Simulation summary

1. 4H-carborundum, zirconium incorporated on the carbon sublattice (ZrC), Wyckoff 2a site, 4-fold coordinated by Si, mean neighbour distance 1.89 Å: r2SCAN with HSE06 band edges zero phonon line (hole capture at charge +1) 1.72 eV, relaxation energy (hole capture at charge +1) 0.39 eV, mean phonon energy (hole capture at charge +1) 61 meV, classical barrier to nonradiative capture (hole capture at charge +1) 1.13 eV, emission width at 300 K (hole capture at charge +1) 0.40 eV
2. alpha-aluminum(III) oxide, copper incorporated on the aluminum sublattice (CuAl): r2SCAN with HSE06 band edges (remark: this method missed its lab check on levels) zero phonon line (electron capture at charge 0) 4.90 eV, relaxation energy (electron capture at charge 0) 1.03 eV, mean phonon energy (electron capture at charge 0) 84 meV, lower bound on the Huang Rhys factor (electron capture at charge 0) 12.3, classical barrier to nonradiative capture (electron capture at charge 0) 3.62 eV, emission width at 300 K (electron capture at charge 0) 0.72 eV
3. monoclinic hafnium zirconate in P2_1, monoclinic, chromium incorporated on the zirconium sublattice (CrZr), ordered alloy: r2SCAN with HSE06 band edges (remark: this method missed its lab check on levels) zero phonon line (electron capture at charge 0) 3.67 eV, relaxation energy (electron capture at charge 0) 1.22 eV, mean phonon energy (electron capture at charge 0) 71 meV, lower bound on the Huang Rhys factor (electron capture at charge 0) 17.2, classical barrier to nonradiative capture (electron capture at charge 0) 1.24 eV, emission width at 300 K (electron capture at charge 0) 0.74 eV
4. m-zirconium(IV) oxide, nitrogen incorporated on the oxygen sublattice (NO), 4e site, 3 Zr + 1 O neighbors, mean distance 2.21 Å: HSE06 (remark: a charge may not be stable; not checked against measurements) zero phonon line (electron capture at charge 0) 3.21 eV, relaxation energy (electron capture at charge 0) 1.29 eV, mean phonon energy (electron capture at charge 0) 54 meV, lower bound on the Huang Rhys factor (electron capture at charge 0) 23.7, classical barrier to nonradiative capture (electron capture at charge 0) 0.72 eV, emission peak if radiative (electron capture at charge 0) 1.92 eV
5. zinc-blende GeSi in F-43m, K on Si's site: HSE06 (remark: not converged with the cell's size) zero phonon line (electron capture at charge +1) 0.71 eV, relaxation energy (electron capture at charge +1) 0.07 eV, emission peak if radiative (electron capture at charge +1) 0.64 eV, emission width at 300 K (electron capture at charge +1) 0.14 eV
6. c-boron nitride, interstitial molybdenum atom (Mo_i): DD-RSH-CAM (remark: a lower state may be missing; not converged with the cell's size; this method missed its lab check on levels) zero phonon line (electron capture at charge +1) 3.82 eV, relaxation energy (electron capture at charge +1) 0.51 eV, mean phonon energy (electron capture at charge +1) 139 meV, lower bound on the Huang Rhys factor (electron capture at charge +1) 3.7, classical barrier to nonradiative capture (electron capture at charge +1) 5.34 eV, emission peak if radiative (electron capture at charge +1) 3.31 eV
7. hexagonal gallium mononitride, interstitial nickel atom (Ni_i): r2SCAN with HSE06 band edges (remark: a lower state may be missing) zero phonon line (electron capture at charge +2) 1.95 eV, relaxation energy (electron capture at charge +2) 0.88 eV, mean phonon energy (electron capture at charge +2) 50 meV, lower bound on the Huang Rhys factor (electron capture at charge +2) 17.4, classical barrier to nonradiative capture (electron capture at charge +2) 0.33 eV, emission width at 300 K (electron capture at charge +2) 0.57 eV
8. trigonal tellurium in P3_121, trigonal, substitutional chlorine (ClTe): DD-RSH-CAM (remark: an unsure finite-size correction; a charge may not be stable; this method missed its lab check on levels) zero phonon line (hole capture at charge 0) 0.28 eV, relaxation energy (hole capture at charge 0) 0.28 eV, mean phonon energy (hole capture at charge 0) 9 meV, lower bound on the Huang Rhys factor (hole capture at charge 0) 31.3, classical barrier to nonradiative capture (hole capture at charge 0) 0.00 eV
9. zinc-blende InP in F-43m, interstitial Al: HSE06 (remark: a lower state may be missing; this method missed its lab check on levels) zero phonon line (hole capture at charge +2) 0.78 eV, relaxation energy (hole capture at charge +2) 0.17 eV, mean phonon energy (hole capture at charge +2) 27 meV, lower bound on the Huang Rhys factor (hole capture at charge +2) 6.2, classical barrier to nonradiative capture (hole capture at charge +2) 0.57 eV, emission peak if radiative (hole capture at charge +2) 0.62 eV
10. cubic dysprosium sesquioxide, arsenic incorporated on the dysprosium sublattice (AsDy), Wyckoff 8a site, 6-fold coordinated by O, mean neighbour distance 2.28 Å: r2SCAN with HSE06 band edges zero phonon line (hole capture at charge -2) 3.94 eV, relaxation energy (hole capture at charge -2) 1.07 eV, mean phonon energy (hole capture at charge -2) 45 meV, lower bound on the Huang Rhys factor (hole capture at charge -2) 23.9, classical barrier to nonradiative capture (hole capture at charge -2) 1.93 eV, emission width at 300 K (hole capture at charge -2) 0.62 eV
11. monoclinic InAl7N8 in Cm, monoclinic, calcium incorporated on the aluminum sublattice (CaAl), alloy with ordered site occupancy, 2a crystallographic site with 4 adjacent nitrogen atoms, 1.91 Å away on average: HSE06 (remark: not checked against measurements) zero phonon line (electron capture at charge 0) 3.70 eV, relaxation energy (electron capture at charge 0) 0.68 eV, mean phonon energy (electron capture at charge 0) 68 meV, lower bound on the Huang Rhys factor (electron capture at charge 0) 10.0, classical barrier to nonradiative capture (electron capture at charge 0) 3.33 eV, emission peak if radiative (electron capture at charge 0) 3.01 eV
12. alpha-aluminium trifluoride in R-3c, rhombohedral, molybdenum incorporated on the aluminum sublattice (MoAl): r2SCAN with HSE06 band edges zero phonon line (electron capture at charge +1) 5.92 eV, relaxation energy (electron capture at charge +1) 1.43 eV, mean phonon energy (electron capture at charge +1) 87 meV, lower bound on the Huang Rhys factor (electron capture at charge +1) 16.4, classical barrier to nonradiative capture (electron capture at charge +1) 3.52 eV, emission width at 300 K (electron capture at charge +1) 0.86 eV